First-principles data

compound & symmetry & case & method & result \\
\hline
monoclinic MgV$_2$O$_6$ (magnesium metavanadate) & C2/m & ε$_{biax}$ = +0.8% in the (001) plane & r2SCAN meta-GGA & n$_∞$ (orientational average) 1.965 \\
K4SSe & R-3m & - & DFT (PBEsol) & n$_∞$ (orientational average) 1.808; extraordinary minus ordinary refractive index -0.001 \\